Relaxed structures from a DFT study of CH3C(O)2CHC(CH3)O adsorbed on Rh(100)

They can include metastable forms and reference structures, such as a clean host or a free molecule. Learned potentials proposed many of the starting structures, and made any amorphous part.

A slab (C5H7O3Rh80), relaxed in rev-vdW-DF2 with the first 48 atoms held:
95
Lattice="10.7803 0 0 0 10.7803 0 0 0 25" pbc="T T F"
Rh 0 0 6
Rh 2.695 0 6
Rh 5.39 0 6
Rh 8.085 0 6
Rh 0 2.695 6
Rh 2.695 2.695 6
Rh 5.39 2.695 6
Rh 8.085 2.695 6
Rh 0 5.39 6
Rh 2.695 5.39 6
Rh 5.39 5.39 6
Rh 8.085 5.39 6
Rh 0 8.085 6
Rh 2.695 8.085 6
Rh 5.39 8.085 6
Rh 8.085 8.085 6
Rh 1.347 1.347 7.906
Rh 4.043 1.347 7.906
Rh 6.738 1.347 7.906
Rh 9.433 1.347 7.906
Rh 1.347 4.043 7.906
Rh 4.043 4.043 7.906
Rh 6.738 4.043 7.906
Rh 9.433 4.043 7.906
Rh 1.347 6.738 7.906
Rh 4.043 6.738 7.906
Rh 6.738 6.738 7.906
Rh 9.433 6.738 7.906
Rh 1.347 9.433 7.906
Rh 4.043 9.433 7.906
Rh 6.738 9.433 7.906
Rh 9.433 9.433 7.906
Rh 0 0 9.811
Rh 2.695 0 9.811
Rh 5.39 0 9.811
Rh 8.085 0 9.811
Rh 0 2.695 9.811
Rh 2.695 2.695 9.811
Rh 5.39 2.695 9.811
Rh 8.085 2.695 9.811
Rh 0 5.39 9.811
Rh 2.695 5.39 9.811
Rh 5.39 5.39 9.811
Rh 8.085 5.39 9.811
Rh 0 8.085 9.811
Rh 2.695 8.085 9.811
Rh 5.39 8.085 9.811
Rh 8.085 8.085 9.811
Rh 1.338 1.344 11.712
Rh 4.039 1.343 11.714
Rh 6.737 1.349 11.722
Rh 9.416 1.373 11.741
Rh 1.345 4.04 11.713
Rh 4.042 4.035 11.717
Rh 9.424 4.059 11.749
Rh 1.356 6.74 11.717
Rh 6.742 6.731 11.741
Rh 9.425 6.723 11.749
Rh 1.348 9.437 11.714
Rh 4.048 9.42 11.736
Rh 6.731 9.414 11.746
Rh 9.422 9.423 11.731
Rh 6.744 4.047 11.753
Rh 4.07 6.738 11.758
Rh 2.688 0.007 13.547
Rh 5.377 0.007 13.541
Rh 8.088 0.008 13.544
Rh 2.676 2.688 13.54
Rh 5.346 2.668 13.547
Rh 0.043 5.39 13.542
Rh 2.689 5.38 13.542
Rh 0.026 8.1 13.54
Rh 2.678 8.091 13.55
Rh 0.005 0.003 13.551
Rh 8.096 2.634 13.624
Rh 0.018 2.691 13.552
Rh 5.337 5.366 13.64
Rh 5.366 8.098 13.641
Rh 8.122 8.177 13.611
Rh 8.155 5.406 13.69
O 7.639 4.015 15.235
O 7.896 6.847 15.153
C 6.375 4.24 15.607
O 5.87 7.943 15.552
C 5.839 5.57 15.675
H 5.844 2.132 15.858
C 6.65 6.857 15.908
H 4.889 5.631 16.222
C 5.709 3.113 16.356
H 4.641 3.303 16.515
H 6.208 3.029 17.34
C 7.057 6.998 17.377
H 7.617 7.935 17.5
H 7.697 6.153 17.671
H 6.162 7.026 18.014

A slab (C5H7O3Rh80), relaxed in rev-vdW-DF2 with the first 48 atoms held:
95
Lattice="10.7803 0 0 0 10.7803 0 0 0 25" pbc="T T F"
Rh 0 0 6
Rh 2.695 0 6
Rh 5.39 0 6
Rh 8.085 0 6
Rh 0 2.695 6
Rh 2.695 2.695 6
Rh 5.39 2.695 6
Rh 8.085 2.695 6
Rh 0 5.39 6
Rh 2.695 5.39 6
Rh 5.39 5.39 6
Rh 8.085 5.39 6
Rh 0 8.085 6
Rh 2.695 8.085 6
Rh 5.39 8.085 6
Rh 8.085 8.085 6
Rh 1.347 1.347 7.906
Rh 4.043 1.347 7.906
Rh 6.738 1.347 7.906
Rh 9.433 1.347 7.906
Rh 1.347 4.043 7.906
Rh 4.043 4.043 7.906
Rh 6.738 4.043 7.906
Rh 9.433 4.043 7.906
Rh 1.347 6.738 7.906
Rh 4.043 6.738 7.906
Rh 6.738 6.738 7.906
Rh 9.433 6.738 7.906
Rh 1.347 9.433 7.906
Rh 4.043 9.433 7.906
Rh 6.738 9.433 7.906
Rh 9.433 9.433 7.906
Rh 0 0 9.811
Rh 2.695 0 9.811
Rh 5.39 0 9.811
Rh 8.085 0 9.811
Rh 0 2.695 9.811
Rh 2.695 2.695 9.811
Rh 5.39 2.695 9.811
Rh 8.085 2.695 9.811
Rh 0 5.39 9.811
Rh 2.695 5.39 9.811
Rh 5.39 5.39 9.811
Rh 8.085 5.39 9.811
Rh 0 8.085 9.811
Rh 2.695 8.085 9.811
Rh 5.39 8.085 9.811
Rh 8.085 8.085 9.811
Rh 6.726 1.343 11.726
Rh 1.35 1.353 11.732
Rh 9.407 1.365 11.741
Rh 4.046 4.042 11.743
Rh 9.43 4.047 11.722
Rh 1.365 6.727 11.725
Rh 4.051 6.715 11.736
Rh 6.734 6.728 11.721
Rh 9.437 6.742 11.706
Rh 1.344 9.437 11.713
Rh 4.04 9.43 11.717
Rh 6.739 9.423 11.711
Rh 9.436 9.441 11.711
Rh 4.041 1.371 11.777
Rh 1.362 4.028 11.755
Rh 6.729 4.037 11.758
Rh 10.75 2.69 13.539
Rh 8.128 5.447 13.545
Rh 10.774 5.413 13.531
Rh 2.694 8.103 13.54
Rh 5.399 8.073 13.548
Rh 8.092 8.103 13.534
Rh 10.776 8.09 13.544
Rh 2.675 10.745 13.543
Rh 5.401 10.718 13.534
Rh 8.089 10.76 13.548
Rh 5.441 2.589 13.645
Rh 8.141 2.698 13.628
Rh 2.701 5.501 13.623
Rh 10.769 10.77 13.553
Rh 2.573 2.645 13.717
Rh 5.404 5.408 13.707
O 4.067 2.49 15.184
O 6.732 3.191 15.217
O 2.596 4.198 15.204
C 6.334 4.441 15.559
C 4.933 4.761 15.671
C 3.811 3.736 15.831
H 8.346 5.26 15.814
C 7.361 5.231 16.331
H 4.73 5.661 16.265
H 7.027 6.259 16.517
C 3.513 3.458 17.297
H 7.541 4.719 17.294
H 2.693 2.73 17.362
H 4.406 3.043 17.785
H 3.214 4.385 17.805

A slab (C5H7O3Rh80), relaxed in rev-vdW-DF2 with the first 48 atoms held:
95
Lattice="10.7803 0 0 0 10.7803 0 0 0 25" pbc="T T F"
Rh 0 0 6
Rh 2.695 0 6
Rh 5.39 0 6
Rh 8.085 0 6
Rh 0 2.695 6
Rh 2.695 2.695 6
Rh 5.39 2.695 6
Rh 8.085 2.695 6
Rh 0 5.39 6
Rh 2.695 5.39 6
Rh 5.39 5.39 6
Rh 8.085 5.39 6
Rh 0 8.085 6
Rh 2.695 8.085 6
Rh 5.39 8.085 6
Rh 8.085 8.085 6
Rh 1.347 1.347 7.906
Rh 4.043 1.347 7.906
Rh 6.738 1.347 7.906
Rh 9.433 1.347 7.906
Rh 1.347 4.043 7.906
Rh 4.043 4.043 7.906
Rh 6.738 4.043 7.906
Rh 9.433 4.043 7.906
Rh 1.347 6.738 7.906
Rh 4.043 6.738 7.906
Rh 6.738 6.738 7.906
Rh 9.433 6.738 7.906
Rh 1.347 9.433 7.906
Rh 4.043 9.433 7.906
Rh 6.738 9.433 7.906
Rh 9.433 9.433 7.906
Rh 0 0 9.811
Rh 2.695 0 9.811
Rh 5.39 0 9.811
Rh 8.085 0 9.811
Rh 0 2.695 9.811
Rh 2.695 2.695 9.811
Rh 5.39 2.695 9.811
Rh 8.085 2.695 9.811
Rh 0 5.39 9.811
Rh 2.695 5.39 9.811
Rh 5.39 5.39 9.811
Rh 8.085 5.39 9.811
Rh 0 8.085 9.811
Rh 2.695 8.085 9.811
Rh 5.39 8.085 9.811
Rh 8.085 8.085 9.811
Rh 1.354 1.346 11.718
Rh 6.728 1.347 11.745
Rh 9.432 1.35 11.716
Rh 9.431 4.041 11.713
Rh 1.357 4.05 11.726
Rh 6.721 4.061 11.749
Rh 1.347 6.738 11.735
Rh 4.033 6.733 11.725
Rh 6.716 6.742 11.749
Rh 9.427 6.739 11.719
Rh 1.357 9.423 11.735
Rh 4.028 9.425 11.739
Rh 6.747 9.445 11.719
Rh 9.441 9.437 11.718
Rh 4.065 1.333 11.754
Rh 4.049 4.059 11.755
Rh 0.008 0.002 13.55
Rh 2.681 0.014 13.548
Rh 8.123 0.02 13.55
Rh 2.687 2.679 13.545
Rh 8.096 2.705 13.548
Rh 10.779 2.689 13.547
Rh 8.099 5.385 13.548
Rh 10.756 5.379 13.537
Rh 8.119 8.084 13.543
Rh 10.772 8.092 13.539
Rh 5.414 0.022 13.648
Rh 5.397 2.707 13.567
Rh 2.658 5.289 13.624
Rh 2.669 8.098 13.639
Rh 5.443 8.127 13.616
Rh 5.4 5.424 13.655
O 2.763 6.633 15.144
C 4.426 8.223 15.52
O 4.952 5.83 15.558
O 5.779 10.185 15.555
H 3.604 8.944 15.674
C 5.722 8.853 15.666
C 4.035 6.792 15.904
H 7.841 8.49 15.874
H 6.786 7.12 16.41
C 6.885 8.211 16.372
C 3.674 6.633 17.377
H 6.946 8.618 17.398
H 3.272 5.623 17.539
H 2.917 7.375 17.667
H 4.571 6.767 17.997

A slab (C5H7O3Rh80), relaxed in rev-vdW-DF2 with the first 48 atoms held:
95
Lattice="10.7803 0 0 0 10.7803 0 0 0 25" pbc="T T F"
Rh 0 0 6
Rh 2.695 0 6
Rh 5.39 0 6
Rh 8.085 0 6
Rh 0 2.695 6
Rh 2.695 2.695 6
Rh 5.39 2.695 6
Rh 8.085 2.695 6
Rh 0 5.39 6
Rh 2.695 5.39 6
Rh 5.39 5.39 6
Rh 8.085 5.39 6
Rh 0 8.085 6
Rh 2.695 8.085 6
Rh 5.39 8.085 6
Rh 8.085 8.085 6
Rh 1.347 1.347 7.906
Rh 4.043 1.347 7.906
Rh 6.738 1.347 7.906
Rh 9.433 1.347 7.906
Rh 1.347 4.043 7.906
Rh 4.043 4.043 7.906
Rh 6.738 4.043 7.906
Rh 9.433 4.043 7.906
Rh 1.347 6.738 7.906
Rh 4.043 6.738 7.906
Rh 6.738 6.738 7.906
Rh 9.433 6.738 7.906
Rh 1.347 9.433 7.906
Rh 4.043 9.433 7.906
Rh 6.738 9.433 7.906
Rh 9.433 9.433 7.906
Rh 0 0 9.811
Rh 2.695 0 9.811
Rh 5.39 0 9.811
Rh 8.085 0 9.811
Rh 0 2.695 9.811
Rh 2.695 2.695 9.811
Rh 5.39 2.695 9.811
Rh 8.085 2.695 9.811
Rh 0 5.39 9.811
Rh 2.695 5.39 9.811
Rh 5.39 5.39 9.811
Rh 8.085 5.39 9.811
Rh 0 8.085 9.811
Rh 2.695 8.085 9.811
Rh 5.39 8.085 9.811
Rh 8.085 8.085 9.811
Rh 4.038 1.348 11.738
Rh 6.737 1.341 11.714
Rh 9.444 1.365 11.732
Rh 1.335 4.049 11.734
Rh 4.038 4.032 11.738
Rh 6.737 4.043 11.721
Rh 9.429 4.051 11.732
Rh 1.336 6.736 11.745
Rh 4.043 6.74 11.724
Rh 6.743 6.74 11.721
Rh 9.448 6.73 11.749
Rh 1.349 9.446 11.726
Rh 4.026 9.417 11.747
Rh 6.736 9.433 11.717
Rh 9.442 9.425 11.733
Rh 1.357 1.374 11.752
Rh 10.772 0.019 13.539
Rh 5.411 2.69 13.547
Rh 8.067 2.691 13.54
Rh 5.406 5.39 13.545
Rh 8.07 5.392 13.549
Rh 5.402 8.082 13.55
Rh 8.069 8.091 13.547
Rh 8.08 0.003 13.55
Rh 10.747 2.636 13.619
Rh 2.722 2.709 13.62
Rh 2.714 5.398 13.572
Rh 2.746 8.072 13.622
Rh 10.722 8.146 13.596
Rh 2.707 10.775 13.552
Rh 5.399 10.776 13.551
Rh -0.001 5.478 13.74
O 1.324 7.737 15.149
O 0.177 3.922 15.178
O 2.349 3.043 15.515
C 1.96 5.439 15.546
C 0.894 6.476 15.493
C 1.462 4.027 15.908
H 2.873 5.747 16.091
H 9.907 7.419 16.279
C 10.57 6.581 16.537
H 9.969 5.667 16.606
C 1.193 3.765 17.391
H 0.795 2.746 17.492
H 0.247 6.793 17.52
H 0.476 4.473 17.818
H 2.14 3.83 17.942

A slab (C5H7O3Rh80), relaxed in rev-vdW-DF2 with the first 48 atoms held:
95
Lattice="10.7803 0 0 0 10.7803 0 0 0 25" pbc="T T F"
Rh 0 0 6
Rh 2.695 0 6
Rh 5.39 0 6
Rh 8.085 0 6
Rh 0 2.695 6
Rh 2.695 2.695 6
Rh 5.39 2.695 6
Rh 8.085 2.695 6
Rh 0 5.39 6
Rh 2.695 5.39 6
Rh 5.39 5.39 6
Rh 8.085 5.39 6
Rh 0 8.085 6
Rh 2.695 8.085 6
Rh 5.39 8.085 6
Rh 8.085 8.085 6
Rh 1.347 1.347 7.906
Rh 4.043 1.347 7.906
Rh 6.738 1.347 7.906
Rh 9.433 1.347 7.906
Rh 1.347 4.043 7.906
Rh 4.043 4.043 7.906
Rh 6.738 4.043 7.906
Rh 9.433 4.043 7.906
Rh 1.347 6.738 7.906
Rh 4.043 6.738 7.906
Rh 6.738 6.738 7.906
Rh 9.433 6.738 7.906
Rh 1.347 9.433 7.906
Rh 4.043 9.433 7.906
Rh 6.738 9.433 7.906
Rh 9.433 9.433 7.906
Rh 0 0 9.811
Rh 2.695 0 9.811
Rh 5.39 0 9.811
Rh 8.085 0 9.811
Rh 0 2.695 9.811
Rh 2.695 2.695 9.811
Rh 5.39 2.695 9.811
Rh 8.085 2.695 9.811
Rh 0 5.39 9.811
Rh 2.695 5.39 9.811
Rh 5.39 5.39 9.811
Rh 8.085 5.39 9.811
Rh 0 8.085 9.811
Rh 2.695 8.085 9.811
Rh 5.39 8.085 9.811
Rh 8.085 8.085 9.811
Rh 4.038 1.35 11.714
Rh 6.735 1.342 11.713
Rh 1.338 1.356 11.736
Rh 9.445 4.038 11.724
Rh 1.333 6.713 11.741
Rh 4.052 6.722 11.749
Rh 6.729 6.737 11.722
Rh 9.427 6.727 11.721
Rh 1.351 9.434 11.714
Rh 4.037 9.425 11.715
Rh 6.732 9.434 11.711
Rh 9.434 9.436 11.716
Rh 9.439 1.362 11.756
Rh 1.341 4.026 11.761
Rh 6.751 4.019 11.751
Rh 4.063 4.065 11.757
Rh 2.718 2.683 13.544
Rh 5.364 2.667 13.541
Rh 0.001 8.099 13.539
Rh 2.688 8.091 13.549
Rh 5.381 8.114 13.548
Rh 8.084 8.109 13.532
Rh 0.016 10.744 13.542
Rh 8.066 10.747 13.531
Rh 2.707 10.772 13.55
Rh 5.382 10.775 13.545
Rh 8.022 2.64 13.625
Rh 2.687 5.402 13.562
Rh 8.082 5.444 13.598
Rh 10.756 5.484 13.623
Rh 0.11 2.651 13.737
Rh 5.379 5.41 13.674
O 9.402 2.277 15.162
O 10.574 4.214 15.244
C 8.053 4.154 15.396
H 7.266 3.393 15.598
C 7.465 5.478 15.641
O 6.133 5.571 15.571
C 9.423 3.591 15.805
H 7.834 7.532 16.148
H 9.238 6.45 16.426
C 8.145 6.526 16.482
C 9.632 3.421 17.295
H 10.562 2.861 17.464
H 7.82 6.412 17.532
H 8.789 2.867 17.732
H 9.712 4.403 17.78
